Simulation summary

Q: What does r2SCAN give for the (1 0 -1) surface of PdCu47Ge6 [P1, No. 1]?
A: The surface energy is 1.40 J/m².

Task: estimate the r2SCAN result for beryllium telluride (BeTe) [P63mc, No. 186].
Answer: energy of formation -0.46 eV per atom

Task: estimate the r2SCAN result for Li5AuO4 [C2/m, No. 12].
Answer: bulk modulus 84 GPa

Task: estimate the r2SCAN result for lead hafnate (PbHfO3) [Pnma, No. 62].
Answer: shear modulus 77 GPa and Young's modulus 200 GPa

Q: What does r²SCAN+U+rVV10 give for the (1 0 0) surface of Ni(BF4)F [P4/n, No. 85]?
A: The surface energy is 0.50 J/m².

Q: What does r²SCAN+D4 give for the (1 0 2) surface of AgTe [Pmmn, No. 59]?
A: The surface energy is 0.29 J/m².

Task: estimate the r2SCAN result for Ta3VN4 [P-6m2, No. 187].
Answer: energy above competing phases 56 meV/atom and states at Fermi level 0.05 per eV per atom

Q: What does a learned potential, on a structure that the potential relaxed and DFT didn't give for LaGe3 [P63/mmc, No. 194]?
A: The volume by a learned potential, on a structure that it relaxed and DFT didn't is 21.52 Å³ per atom, the formation energy by a learned potential, on a structure that it relaxed and DFT didn't is -0.477 eV per atom and the energy above rivals by a learned potential, on a structure that it relaxed and DFT didn't is 78 meV per atom.